Computed values

* monoclinic HfO2 (space group P21/c, No. 14), tungsten interstitial, charge +1, spin 1/2, about C1 symmetry, nucleus: Hf with 7 O at 2.04 to 2.26 Å, 4.94 Å from the atom with the most spin: DD-PBE0 on HSE06 geometries integrated spin magnetization in the atom's Voronoi volume 0.007 electrons